DFT results

formula, space group, case, method, remark, result
gas-phase dissociation Mg(EtCp)(OH)⁺ → Mg(OH) + EtCp⁺, -, -, ωB97M-V//ωB97X-D3(BJ), not checked against measurements; a ground state's spin is unsure, ΔE_diss(0 K) 3.31 eV
amorphous In2O3, -, "In atom (neighbours O at 2.14, 2.20, 2.20, 2.34 and 2.41 Å; H at 1.79 Å; nearest metal In at 3.18 Å; 1.79 Å from the defect) at an O vacancy holding two H (charge 0; as two H on metals; the missing O was bonded to 3 In; nearest metals In at 2.2 Å, In at 2.3 Å, In at 2.4 Å, In at 3.2 Å and In at 3.2 Å)", LAK on r2SCAN geometries, "such values missed their lab check, which had only other elements; a learned potential made the glass", ¹¹⁵In C_Q -357 MHz; EFG asymmetry parameter η 0.85
oxygen vacancy (V_O) in amorphous indium gallium zinc oxide with In:Ga:Zn = 4:1:1, -, "E_F at the CBM, referenced to ½O2", DD-PBE0, a learned potential made the glass; not checked against measurements, "σ(E_f,min + E_m,LR) over samples, q = +2 0.28 eV"
4H-SiC, P63mc, "C on Si's site next to Ti on Si's site, 4H polytype, charge -1, spin 1/2, on the quasi-cubic site of Si and the quasi-cubic site of Si, about C1 symmetry, nucleus: Si with 4 C at 1.83 to 1.90 Å, 3.03 Å from the atom with the most spin", r2SCAN on HSE06 geometries, the isotropic part lacks core polarization, ²⁹Si isotropic hyperfine coupling constant -42.1 MHz; A_dip(²⁹Si) (A∥ = A_iso + 2A_dip) -0.80 MHz
bare (100) face of TiN, -, "W atom (bonded to O and 4 Cl, and to N of the surface) of intact adsorbed WOCl4, surface coverage 0.86 nm⁻²", PBEsol ΔSCF on r2SCAN+rVV10 geometries, not checked against measurements; less sure for a transition metal in a compound, work-function-corrected W 4f7/2 binding-energy shift (φ of the adsorbate-free surface added) relative to W coordinated by O and 4 Cl in the free WOCl4 molecule -6.62 eV
interstitial F at the coincidence interface of B20 CoSi(001) with bcc Ta(110), -, "solute coverage 1 atom per 1.15 nm², 6:15 coincidence cell, 1° rotation, Ta strained 2.7% and -3.2%", PBEsol, "not checked against measurements; an idealized interface, with no sites tried inside the Ta; the interface was relaxed in a higher electronic state", most negative segregation energy from an interstitial site in bulk CoSi (negative if segregation is favoured) -4.93 eV
pristine Ir(111), -, "ordered monolayer of the carboxylic acid C13H23F3O2 (R-COOH → RCOO* + ½ H2, R = 12,12,12-trifluorododecyl)", optB88-vdW on rev-vdW-DF2 geometries, this kind of calculation missed its lab check, "surface density that minimises the energy per adsorbed molecule (3.14, 3.93 and 4.49 compared) 4.49 molecules/nm²"
zircon (ZrSiO4), -, "Ti-for-Si substitution, using elemental reference phases for the atomic chemical potentials", HSE06, a hybrid suits this metal reservoir poorly; not checked against measurements, defect formation energy at mid-gap -0.02 eV; defect charge state q (E_F at midgap) 0.00 e; E_form at the VBM (q = +2) -0.32 eV; E_form at the VBM (q = 0) -0.02 eV; E_form at the VBM (q = -1) 5.38 eV
Ir1 O2, P4_2/mnm, "Zr diffusion via vacancies, substituting for Ir, as a complex with a vacant Ir site", optB86b-vdW on r2SCAN geometries, not checked against measurements; a structure wasn't relaxed in its final electronic state, impurity–vacancy binding energy (positive if attractive) 0.25 eV
OH-terminated α-cristobalite SiO2(101) with 4.9 OH nm⁻² as single silanols, -, "reaction Ga-O-H* + Sn(NMe2)4 → Ga-O-Sn(NMe2)3* + HNMe2 (next cycle's ligand exchange; following O-H* + GaMe3 → O-GaMe2* + CH4 and then O-GaMe2* + H2O → O-GaMe(OH)* + CH4 and then O-GaMe(OH)* + H2O → O-Ga(OH)2* + CH4; the grafted Ga is bonded to one O and one OH of the surface), lateral cell size 1.63 nm²", rev-vdW-DF2//r2SCAN+rVV10, not checked against measurements; includes a rearrangement of the surface; the starting surface has a lower form, adsorption energy E_ads of the reactant (negative = exothermic) -1.86 eV
reaction Rh(CH2CHCH2)(CO)2(g) + 17/6 O3(g) → Rh(s) + 3 CO2(g) + 2 CO(g) + 5/2 H2O(g), -, -, rev-vdW-DF2, "this method missed its lab check, putting depositions too far uphill", "ΔE_rxn (electronic) -20.56 eV; thermodynamic driving force as ΔG of reaction at 200 °C, each gas at 1 bar -22.81 eV; thermodynamic driving force as ΔG of reaction at 300 °C, each gas at 1 bar -23.29 eV; thermodynamic driving force as ΔG of reaction at 400 °C, each gas at 1 bar -23.76 eV"
(01-12) GaF3 at the fivefold site, -, "ligand transfer F* + NbCl5 → Cl* + NbFCl4, which hands Cl to a top Ga atom (originally bonded to 5 F), A = 2.01 nm² per surface cell", rev-vdW-DF2//r2SCAN+rVV10, not checked against measurements, "lowest bound-state energy found, referenced to the separated reactants -1.95 eV"
"hydroxylated monoclinic HfO2(-111), with 2.3 terminal OH and 2.3 bridging OH per nm²", -, "Cl atom (bonded to Si; accepting an H bond from O) of intact adsorbed SiMe2Cl2, coverage 0.76 per nm²", PBEsol ΔSCF on r2SCAN+rVV10 geometries, "its lab check passed, but had no case like this; partly dissociated, with a bond stretched by over 18%; at best metastable, as a reacted form is lower", "Cl 2p3/2 binding energy (referenced to the vacuum level of the adsorbate-free surface, calibrated to one measured line) 204.12 eV"
a free-standing (-111) film of 6 cation layers cut from monoclinic (P21/c) ZrO2, -, "with 2 H2O taken up on each face, doped with 1 Al for Zr and 1 interstitial H per 44 Å² cell, dopants in the outermost cation layer", one-shot HSE06 on r2SCAN+rVV10 orbitals and geometries, the same calculation in r2SCAN+rVV10 missed its lab check, segregation energy relative to the film center (negative = favorable) -0.935 eV per Al
θ-Al2O3, C2/m, "F on O's site next to Mg on Al's site, charge +1, spin 1/2, on the O site with 3 Al at a mean 1.83 Å and the Al site with 6 O at a mean 1.93 Å, about C1 symmetry", PBEsol on HSE06 geometries, "HSE06, which gave the structure, may spread the hole too far", net spin magnetization summed over all Al sites -0.01 electrons; net spin magnetization summed over all F sites 0.00 electrons; net spin magnetization summed over all Mg sites 0.00 electrons; net spin magnetization summed over all O sites 1.01 electrons
amorphous In-Ga-Zn oxide (In:Ga:Zn = 1:2:1), -, "O atom (bonded to 1 In and 2 Ga; to 2 In and 2 Ga without the defect; 3.35 Å from the defect) at an O vacancy (charge +2; the missing O was bonded to 1 In and 2 Ga; nearest metals Ga at 2.1 Å, Ga at 2.3 Å, In at 3.2 Å, In at 3.4 Å and Ga at 3.5 Å)", LAK on r2SCAN geometries, such values missed their lab check; a learned potential made the glass; the structure isn't a minimum in HSE06; includes a lasting rearrangement of the glass, ¹⁷O C_Q 4.52 MHz